freestanding (111)-oriented film of cubic HfO$_2$ (P$\bar{4}$3m, 3 cation layers thick), bare, held to its symmetry by r2SCAN on r2SCAN+rVV10 geometries (remark: not checked against measurements; keeps its phase only while its symmetry is held) -> γ$_{surf}$ (mean of both faces) 1.24 J/m^2, energy measured from that of the bulk P21/c monoclinic structure 746.6 meV per cation, abs. face-to-face vacuum-level offset 0.03 eV
unsupported 4-cation-layer (101) slab cleaved from ferroelectric o-ZrO$_2$ (Pca21), polar axis c, 1×2 cell, with 1 × (O²⁻ added on the positive face and O²⁻ taken off on the negative face) per 74 Å² cell by LDA on r2SCAN+rVV10 geometries (remark: not checked against measurements; it may have no barrier to the lower form; only metastable) -> γ$_{surf}$ (mean of both faces) 1.85 J/m^2, energy measured from that of the bulk P21/c monoclinic structure 1107.9 meV per cation, formation energy per surface charge pair, referenced to the bare film (negative values are favorable) 0.136 eV, vacuum level of the positively polarized surface relative to the negatively polarized surface -0.02 eV
unsupported 6-cation-layer Hf$_{0.5}$Zr$_{0.5}$O$_2$ (001) slab cleaved from the monoclinic P21/c phase, Hf and Zr in alternate planes, at -1.5% biaxial strain, bare by PBEsol on r2SCAN+rVV10 geometries (remark: not checked against measurements) -> γ$_{surf}$ (mean of both faces, relative to the equally strained crystal) 1.56 J/m^2, total energy minus that of the strain-free bulk P21/c structure 437.2 meV per cation, ΔE$_{bulk}$ of the parent crystal at the same strain vs. the strain-free m-phase (P21/c) 17.8 meV per cation, abs. face-to-face vacuum-level offset 0.11 eV
RuAl (Pm$\bar{3}$m), (3 $\bar{1}$ 1)-oriented surface, unreconstructed, vicinal to Al-ended (100), third lowest-energy edge termination in PBEsol at midway chemical potentials, whose least coordinated atom is Al with 7 neighbours, with 1 fewer Al atom per period than the crystal and its terraces would have by RPBE on rescaled PBEsol geometries (remark: not checked against measurements) -> γ$_{surf}$ (chemical potentials midway between the pure elements' limits) 2.09 J/m^2
free-standing (100) film of 8 cation layers cut from body-centred tetragonal (P42/mnm) GaN, indexed on a 5.5 × 5.5 × 3.2 Å cell, bare by PBEsol on r2SCAN+rVV10 geometries (remark: not checked against measurements) -> γ$_{surf}$ (mean of both faces) 1.21 J/m^2, relative energy (bulk P63mc wurtzite taken as zero) 278.8 meV per cation, energy of the crystal that it was cut from relative to the bulk wurtzite (P63mc) phase 114.1 meV per cation, abs. face-to-face vacuum-level offset 0.00 eV
8-cation-layer α-Al$_2$O$_3$(01$\bar{1}$2) slab (corundum, R$\bar{3}$c) in vacuum, indexed on a 4.8 × 4.8 × 13.0 Å cell, with 1 HF taken up on each face per 24 Å² cell by one-shot HSE06 on r2SCAN+rVV10 orbitals and geometries (remark: not checked against measurements) -> γ$_{surf}$ (mean of both faces, relative to the crystal and free HF at 0 K) 0.47 J/m^2, relative energy (bulk R$\bar{3}$c corundum plus free HF at 0 K taken as zero) 89.6 meV per cation, total-energy change on adsorption per HF added to the pristine slab (negative if stabilizing) -2.016 eV
Al(223) surface (Fm$\bar{3}$m), unreconstructed, vicinal to (111) by LDA on rescaled PBEsol geometries (remark: not checked against measurements) -> γ$_{surf}$ 1.08 J/m^2 [expt.: Al (Fm-3m): mean surface energy = 0.98 J/m² (crystal-vapor)]
self-standing TiO$_2$(100) film of 6 cationic layers derived from the bulk brookite structure, indexed on a 9.2 × 5.4 × 5.1 Å cell, with 4 H2O taken up on each face per 28 Å² cell by r2SCAN+rVV10 (remark: this method missed its lab check) -> γ$_{surf}$ (mean of both faces, relative to the crystal and free H2O at 0 K) -1.04 J/m^2, total-energy change on adsorption per H$_2$O added to the pristine slab (negative if stabilizing) -1.049 eV
ZrSi$_2$(131) surface (Cmcm), outer planes as cut: Si2/ZrSi/Si/Zr at depths of 0.0/0.2/2.1/2.2 Å, axes: 3.7 × 14.8 × 3.7 Å by rev-vdW-DF2 (remark: not checked against measurements) -> γ$_{surf}$ (at mid-range chemical potentials) 2.20 J/m^2, γ$_{surf}$ (Si-poor limit) 2.22 J/m^2, γ$_{surf}$ (Si-rich limit) 2.18 J/m^2
CuAl$_2$(211) surface (I4/mcm), outer planes as cut: Al/Al/Al/Cu at depths of 0.0/0.1/0.4/0.7 Å, axes: 6.0 × 6.0 × 4.9 Å by r2SCAN+rVV10//rev-vdW-DF2 (remark: not checked against measurements; in this method the crystal is unstable against its neighbouring phases) -> γ$_{surf}$ (at mid-range chemical potentials) 1.52 J/m^2
unsupported (110) slab of rutile SnO$_2$ (space group P42/mnm) containing 4 cation layers, bare by PBEsol on r2SCAN+rVV10 geometries (remark: not checked against measurements) -> γ$_{surf}$ (mean of both faces) 1.14 J/m^2, energy above the bulk P42/mnm rutile phase 381.1 meV per cation, abs. face-to-face vacuum-level offset 0.00 eV
freestanding (10$\bar{1}$0)-oriented film of wurtzite ZnO (P63mc, 6 cation layers thick), 2×1 cell, with 3 H2O taken up on each face per 34 Å² cell by r2SCAN on r2SCAN+rVV10 geometries (remark: the same calculation in r2SCAN+rVV10 missed its lab check) -> γ$_{surf}$ (mean of both faces, relative to the crystal and free H2O at 0 K) -0.51 J/m^2, total-energy change on adsorption per H$_2$O added to the pristine slab (negative if stabilizing) -1.137 eV
RhSi (Pnma), (101) surface, outer planes as cut: Rh2/Si/Si/Si at depths of 0.0/0.2/0.7/1.8 Å, axes: 5.6 × 3.1 × 6.4 Å by optB88-vdW//rev-vdW-DF2 (remark: not checked against measurements) -> γ$_{surf}$ 2.12 J/m^2
HfSi(101) surface (Pnma), outer planes as cut: Hf/Hf/HfSi/Si at depths of 0.0/0.4/1.5/1.9 Å, axes: 6.9 × 3.8 × 5.2 Å by rev-vdW-DF2 (remark: not checked against measurements) -> γ$_{surf}$ (at mid-range chemical potentials) 2.94 J/m^2, γ$_{surf}$ (Si-poor limit) 2.74 J/m^2, γ$_{surf}$ (Si-rich limit) 3.13 J/m^2
Ni$_2$Si(110) surface (Pnma), outer planes as cut: Ni/Ni/Si/Si at depths of 0.0/0.4/0.5/0.7 Å, axes: 5.0 × 3.7 × 7.0 Å by RPBE//rev-vdW-DF2 (remark: not checked against measurements) -> γ$_{surf}$ 1.74 J/m^2
7-cation-layer α-Ga$_2$O$_3$(11$\bar{2}$0) slab (corundum, R$\bar{3}$c) in vacuum, indexed on a 5.0 × 5.0 × 13.4 Å cell, bare by r2SCAN on r2SCAN+rVV10 geometries (remark: not checked against measurements) -> γ$_{surf}$ (mean of both faces) 1.63 J/m^2, energy relative to the bulk β (C2/m) phase 309.6 meV per cation, energy of the crystal that it was cut from relative to the bulk β (C2/m) phase 28.6 meV per cation, abs. face-to-face vacuum-level offset 0.00 eV
TiSi$_2$(113) surface (Fddd), outer planes as cut: Si/Ti/Ti/Si at depths of 0.0/0.2/0.8/1.0 Å, axes: 4.8 × 8.3 × 8.5 Å by optB88-vdW//rev-vdW-DF2 (remark: not checked against measurements; in this method the crystal is unstable against its neighbouring phases; the surface reconstructs far from this termination) -> γ$_{surf}$ (at mid-range chemical potentials) 2.27 J/m^2
WAl$_5$(10$\bar{1}$1) surface (P6$_3$22), outer planes as cut: Al/Al/Al/Al at depths of 0.0/0.3/0.6/1.0 Å, number 2 by rising energy of 3 such terminations, which differ deeper down by optB88-vdW//rev-vdW-DF2 (remark: not checked against measurements) -> γ$_{surf}$ (at mid-range chemical potentials) 1.44 J/m^2
a free-standing (100) film of 5 cation layers cut from body-centred tetragonal (P42/mnm) AlN, indexed on a 5.3 × 5.3 × 3.1 Å cell, bare by r2SCAN+rVV10 (remark: not checked against measurements) -> γ$_{surf}$ (mean of both faces) 1.94 J/m^2, relative energy (bulk P63mc wurtzite taken as zero) 466.1 meV per cation, energy of the crystal that it was cut from relative to the bulk wurtzite (P63mc) phase 71.5 meV per cation, abs. face-to-face vacuum-level offset 0.00 eV
Ru(4$\bar{1}$$\bar{3}$0) surface (P6$_3$/mmc), unreconstructed, terrace ending in a close pair of planes, vicinal to (10-10), lowest-energy edge termination in PBEsol, whose least coordinated atom is Ru with 7 neighbours by r2SCAN+rVV10 on rescaled PBEsol geometries (remark: not checked against measurements; run without spin, though a magnetic state lies lower) -> γ$_{surf}$ 3.87 J/m^2
PtSi(102) surface (Pnma), outer planes as cut: Si/Pt/Si2/Pt at depths of 0.0/0.1/0.4/0.7 Å, axes: 5.7 × 3.6 × 6.0 Å by rev-vdW-DF2 (remark: not checked against measurements) -> γ$_{surf}$ (at mid-range chemical potentials) 1.66 J/m^2, γ$_{surf}$ (Si-poor limit) 1.75 J/m^2, γ$_{surf}$ (Si-rich limit) 1.57 J/m^2
Mo$_3$Si(111) surface (Pm$\bar{3}$n), outer planes as cut: Mo3/Si/Mo3/Si at depths of 0.0/0.7/1.4/2.1 Å by RPBE//rev-vdW-DF2 (remark: not checked against measurements) -> γ$_{surf}$ (at mid-range chemical potentials) 2.88 J/m^2
Ta (Im$\bar{3}$m), (6 5 $\bar{1}$)-oriented surface, unreconstructed, vicinal to (110) by r2SCAN+rVV10 on rescaled PBEsol geometries (remark: not checked against measurements; run without spin, though a magnetic state lies lower) -> γ$_{surf}$ 2.98 J/m^2
TaSi2 (P6422), (10-12) surface, outer planes as cut: Si2/Si/TaSi/Ta at depths of 0.0/0.5/0.9/1.3 Å by RPBE//rev-vdW-DF2 (remark: not checked against measurements) -> γ$_{surf}$ (at mid-range chemical potentials) 1.70 J/m^2